| crystal | case | method | remark | energy above the average of the two neighbouring charge states (positive values indicate a form that is never stable) [eV] |
|---|---|---|---|---|
| amorphous In-Zn oxide (In:Zn = 5:1) | O vacancy (charge +1; the missing O was bonded to 3 In; nearest metals In at 1.9 Å, In at 2.0 Å, In at 2.1 Å, In at 3.5 Å and In at 3.8 Å) | DFT-HSE06 | not checked against measurements; a learned potential made the glass; it may ionize in a larger cell | 0.60 |
| gallium zinc oxide (amorphous, 1 Ga per 1 Zn) | O vacancy (charge +1; the missing O was bonded to 1 Ga and 2 Zn; nearest metals Ga at 1.8 Å, Zn at 2.1 Å, Zn at 2.2 Å, Ga at 2.9 Å and Ga at 3.3 Å) | DFT-HSE06 | not checked against measurements; a learned potential made the glass | 0.94 |
| amorphous phase of In-Ga-Zn-O with 2:1:1 cation stoichiometry | O vacancy (charge +1; the missing O was bonded to 2 In and 2 Zn; nearest metals In at 2.1 Å, Zn at 2.2 Å, In at 2.3 Å, Zn at 2.5 Å and Zn at 3.5 Å) | DFT-HSE06 | not checked against measurements; a learned potential made the glass; it may ionize in a larger cell | 1.23 |
| amorphous phase of In-Ga-Zn-O with 2:3:1 cation stoichiometry | O vacancy holding one H (charge 0; as H on metal; the missing O was bonded to 1 In and 2 Ga; nearest metals In at 1.8 Å, Ga at 1.9 Å, Ga at 2.4 Å, Zn at 2.8 Å and In at 3.0 Å) | DFT-HSE06 | not checked against measurements; a learned potential made the glass | 1.14 |
| amorphous phase of In-Ga-Zn-O with 1:3:6 cation stoichiometry | O vacancy (charge +1; the missing O was bonded to 2 Ga and 1 Zn; nearest metals Ga at 1.7 Å, Ga at 1.7 Å, Zn at 2.0 Å, Zn at 3.1 Å and Zn at 3.5 Å) | DFT-HSE06 | not checked against measurements; a learned potential made the glass | 0.77 |
| amorphous Ga-Zn oxide (Ga:Zn = 1:2) | O vacancy (charge +1; the missing O was bonded to 1 Ga and 3 Zn; nearest metals Zn at 1.6 Å, Zn at 1.9 Å, Zn at 2.2 Å, Ga at 3.2 Å and Zn at 3.2 Å) | DFT-HSE06 | not checked against measurements; a learned potential made the glass | 0.32 |
| a-InGaZnO4 | O vacancy holding one H (charge 0; as H on metal; the missing O was bonded to 1 In, 1 Ga and 1 Zn; nearest metals In at 1.9 Å, Zn at 2.0 Å, Ga at 2.3 Å, In at 2.8 Å and In at 3.5 Å) | DFT-HSE06 | not checked against measurements; a learned potential made the glass; it may ionize in a larger cell | 0.61 |
| indium zinc oxide (amorphous, 2 In per 1 Zn) | O vacancy (charge +1; the missing O was bonded to 3 In; nearest metals In at 1.5 Å, In at 1.9 Å, In at 3.4 Å, Zn at 3.5 Å and In at 3.5 Å) | DFT-HSE06 | not checked against measurements; a learned potential made the glass; it may ionize in a larger cell | 0.15 |
| gallium zinc oxide (amorphous, 2 Ga per 1 Zn) | O vacancy (charge +1; the missing O was bonded to 2 Ga and 1 Zn; nearest metals Ga at 1.7 Å, Ga at 1.8 Å, Zn at 2.2 Å, Zn at 3.0 Å and Ga at 3.0 Å) | DFT-HSE06 | not checked against measurements; a learned potential made the glass | 1.01 |
| a-Ga2O3 | O vacancy holding one H (charge 0; as H on metal; the missing O was bonded to 3 Ga; nearest metals Ga at 1.9 Å, Ga at 2.0 Å, Ga at 3.0 Å, Ga at 3.0 Å and Ga at 3.0 Å) | DFT-HSE06 | not checked against measurements; a learned potential made the glass | 0.89 |
| amorphous phase of In-Ga-Zn-O with 5:1:3 cation stoichiometry | O vacancy (charge +1; the missing O was bonded to 2 In and 2 Zn; nearest metals Zn at 2.0 Å, Zn at 2.0 Å, In at 2.5 Å, In at 2.7 Å and Zn at 2.8 Å) | DFT-HSE06 | not checked against measurements; a learned potential made the glass; it may ionize in a larger cell | 0.94 |
| indium zinc oxide (amorphous, 1 In per 3 Zn) | O vacancy holding two H (charge +1; as two H on metals; the missing O was bonded to 1 In and 3 Zn; nearest metals In at 1.9 Å, Zn at 2.1 Å, Zn at 2.2 Å, Zn at 2.4 Å and In at 3.3 Å) | DFT-HSE06 | not checked against measurements; a learned potential made the glass; the structure isn't a minimum in HSE06 | 2.10 |
| amorphous phase of In-Ga-Zn-O with 5:1:6 cation stoichiometry | O vacancy (charge +1; the missing O was bonded to 1 In, 1 Ga and 2 Zn; nearest metals Ga at 1.6 Å, In at 2.1 Å, Zn at 2.2 Å, Zn at 2.9 Å and Zn at 2.9 Å) | DFT-HSE06 | not checked against measurements; a learned potential made the glass; it may ionize in a larger cell | 0.75 |
| indium gallium oxide (amorphous, 1 In per 2 Ga) | O vacancy (charge +1; the missing O was bonded to 2 In and 2 Ga; nearest metals Ga at 1.8 Å, In at 2.1 Å, In at 2.2 Å, Ga at 2.5 Å and Ga at 3.8 Å) | DFT-HSE06 | not checked against measurements; a learned potential made the glass | 1.63 |
| amorphous phase of In-Ga-Zn-O with 2:1:2 cation stoichiometry | O vacancy (charge +1; the missing O was bonded to 1 In and 3 Zn; nearest metals In at 2.2 Å, Zn at 2.2 Å, Zn at 2.3 Å, Zn at 2.5 Å and Zn at 3.7 Å) | DFT-HSE06 | not checked against measurements; a learned potential made the glass; it may ionize in a larger cell | 0.75 |
| amorphous phase of In-Ga-Zn-O with 4:1:1 cation stoichiometry | O vacancy (charge +1; the missing O was bonded to 1 In, 1 Ga and 2 Zn; nearest metals Ga at 1.8 Å, In at 2.3 Å, Zn at 2.3 Å, Zn at 2.5 Å and Zn at 3.4 Å) | DFT-HSE06 | not checked against measurements; a learned potential made the glass; it may ionize in a larger cell | 0.57 |
| gallium zinc oxide (amorphous, 5 Ga per 1 Zn) | O vacancy (charge +1; the missing O was bonded to 3 Ga; nearest metals Ga at 1.7 Å, Ga at 1.8 Å, Ga at 2.3 Å, Ga at 3.4 Å and Ga at 3.4 Å) | DFT-HSE06 | not checked against measurements; a learned potential made the glass | 0.75 |
| amorphous In-Ga-Zn oxide (In:Ga:Zn = 3:1:1) | O vacancy (charge +1; the missing O was bonded to 2 In and 2 Zn; nearest metals Zn at 1.7 Å, In at 2.1 Å, Zn at 2.3 Å, In at 2.4 Å and In at 3.8 Å) | DFT-HSE06 | not checked against measurements; a learned potential made the glass; it may ionize in a larger cell | 0.39 |
| gallium zinc oxide (amorphous, 1 Ga per 5 Zn) | O vacancy (charge +1; the missing O was bonded to 2 Ga and 1 Zn; nearest metals Ga at 1.6 Å, Zn at 2.0 Å, Ga at 2.9 Å, Zn at 3.0 Å and Ga at 3.4 Å) | DFT-HSE06 | not checked against measurements; a learned potential made the glass | 0.84 |
| indium gallium oxide (amorphous, 2 In per 1 Ga) | O vacancy (charge +1; the missing O was bonded to 2 In and 1 Ga; nearest metals Ga at 1.8 Å, In at 2.2 Å, In at 2.6 Å, In at 3.2 Å and In at 3.4 Å) | DFT-HSE06 | not checked against measurements; a learned potential made the glass; it may ionize in a larger cell | 0.74 |
| amorphous In-Ga-Zn oxide (In:Ga:Zn = 1:1:2) | O vacancy (charge +1; the missing O was bonded to 1 In and 2 Zn; nearest metals Zn at 1.7 Å, Zn at 2.2 Å, In at 2.2 Å, Zn at 2.8 Å and In at 3.2 Å) | DFT-HSE06 | not checked against measurements; a learned potential made the glass; it may ionize in a larger cell | 0.40 |
| amorphous phase of In-Ga-Zn-O with 1:1:4 cation stoichiometry | O vacancy (charge +1; the missing O was bonded to 1 In and 2 Zn; nearest metals Zn at 1.6 Å, Zn at 1.7 Å, Zn at 2.7 Å, In at 3.0 Å and In at 3.1 Å) | DFT-HSE06 | not checked against measurements; a learned potential made the glass; it may ionize in a larger cell | 0.36 |
| indium zinc oxide (amorphous, 1 In per 5 Zn) | O vacancy (charge +1; the missing O was bonded to 3 In; nearest metals In at 1.9 Å, In at 2.2 Å, In at 2.9 Å, Zn at 3.1 Å and Zn at 3.2 Å) | DFT-HSE06 | not checked against measurements; a learned potential made the glass; it may ionize in a larger cell | 0.50 |
| amorphous phase of In-Ga-Zn-O with 3:2:1 cation stoichiometry | O vacancy holding one H (charge 0; as H on metal; the missing O was bonded to 1 In, 2 Ga and 1 Zn; nearest metals In at 1.8 Å, Ga at 2.0 Å, Zn at 2.2 Å, Ga at 2.5 Å and Ga at 3.5 Å) | DFT-HSE06 | not checked against measurements; a learned potential made the glass; it may ionize in a larger cell | 0.89 |